Computed values

| Compound | Symmetry | Method | Plasma frequency [eV] | Rms Fermi velocity [×10⁵ m/s] | Resistivity times mean free path [×10⁻¹⁶ Ω m²] | Lowest plasma frequency [eV] | Highest plasma frequency [eV] | Resistivity times mean free path along best axis [×10⁻¹⁶ Ω m²] |
|---|---|---|---|---|---|---|---|---|
| TiNbRh2 | P4/mmm | r2SCAN meta-GGA | 4.52 | 5.50 | 15.1 | 2.91 | 5.14 | 12.2 |
| Y2AgSi2 | P4/mbm | r2SCAN meta-GGA | 3.62 | 4.49 | 18.2 | 3.32 | 3.76 | 17.9 |
| PdAu2Ga4 | C2/m | r2SCAN meta-GGA | 5.78 | 9.27 | 14.3 | 4.80 | 6.65 | 11.4 |
| BaPt3In2 | P6/mmm | r2SCAN meta-GGA | 5.14 | 8.90 | 17.5 | 3.17 | 7.68 | 8.58 |
| Zr6NiAs2 | P-62m | r2SCAN meta-GGA | 3.10 | 3.14 | 16.7 | 2.07 | 4.51 | 8.13 |
| Sr2Ga2Sn3 | Cmcm | r2SCAN meta-GGA | 3.86 | 6.34 | 22.6 | 3.25 | 4.20 | 17.7 |
| Y4GeBi2 | I-42d | r2SCAN+rVV10 | 1.61 | 2.89 | 58.1 | 1.56 | 1.63 | 54.7 |
| CuAgAu6 | P4/mmm | r2SCAN meta-GGA | 7.61 | 11.7 | 10.4 | 7.44 | 7.70 | 10.3 |
| K2AgCuCl6 | C2/m | r2SCAN+U+rVV10 | 1.13 | 3.01 | 120 | 0.94 | 1.32 | 88.5 |
| La5Ga2Te | I4/mcm | r2SCAN meta-GGA | 2.01 | 2.31 | 29.9 | 1.82 | 2.35 | 22.6 |
| CaScGe | P4/nmm | r2SCAN meta-GGA | 1.04 | 2.89 | 135 | 0.79 | 1.14 | 116 |
| CaRhAl | Pbcm | r2SCAN meta-GGA | 3.21 | 3.74 | 20.7 | 2.06 | 3.90 | 16.2 |
| Ba2Pd6CuP | R-3m | r2SCAN meta-GGA | 1.49 | 3.40 | 83.3 | 1.13 | 1.64 | 72.5 |
| Sr2AuSi | P2_1/m | r2SCAN meta-GGA | 2.63 | 3.80 | 28.3 | 1.80 | 3.50 | 17.1 |
| ZrMoC2 | R-3m | r2SCAN meta-GGA | 4.54 | 5.42 | 13.4 | 4.05 | 4.76 | 12.1 |
| Ba2MgAg6Al | R-3m | r2SCAN meta-GGA | 3.55 | 5.06 | 21.2 | 2.84 | 3.85 | 18.4 |
| Ca3Ni7C2 | R-3m | r2SCAN meta-GGA | 2.01 | 2.52 | 34.6 | 2.01 | 2.02 | 33.9 |
| SrIrPdGaSn | P4/nmm | r2SCAN meta-GGA | 4.55 | 5.82 | 14.4 | 3.22 | 5.09 | 11.5 |
| PdAu14Sb | Amm2 | r2SCAN meta-GGA | 5.16 | 7.47 | 14.8 | 4.92 | 5.37 | 14.0 |
| MgMn4P2 | Cmmm | r2SCAN meta-GGA | 2.12 | 3.05 | 35.3 | 0.68 | 2.78 | 22.0 |
| CoPt6Cu | P4/mmm | r2SCAN meta-GGA | 5.17 | 4.29 | 8.62 | 5.11 | 5.19 | 8.49 |
| Ru2Sn3 | P-4c2 | r2SCAN meta-GGA | 0.52 | 2.39 | 619 | 0.44 | 0.66 | 550 |
| Mg7Ga5 | C2/m | r2SCAN meta-GGA | 6.25 | 9.15 | 12.4 | 5.84 | 6.55 | 11.6 |
| Y2Ni9In | Cmmm | r2SCAN meta-GGA | 3.33 | 2.93 | 14.4 | 3.17 | 3.59 | 12.4 |